Computed values

* NaLi5H4At2 (space group #21): HSE E_form -0.67 eV per atom
* Sr2PtNi3 (space group R-3m), on the lattice of Sr2PtPd3: GGA-PBEsol average DOS within approximately ±0.2 eV of the Fermi level 0.951 states/eV per atom
* CaGeSeO6 (space group #149): HISS+SOC K0 138 GPa
* Ta2VMo (space group #225): AM05 (remark: without LO-TO splitting) maximum zone-center phonon frequency (no LO-TO splitting) 249 1/cm
* TiZnIn2 (space group #123): GGA-PBEsol average volume per atom 18.1 Å³/atom
* AlZrZn2 (space group #123): vdW-DF-cx (remark: doubtful: it includes the strain energy of another functional's geometry) E_form -0.23 eV per atom
* Ge2Te3 (space group #162): sX-LDA average DOS within approximately ±0.4 eV of the Fermi level 0.348 states/eV per atom
* Ge4STe3 (space group #166): HSE calculated Eg 0.46 eV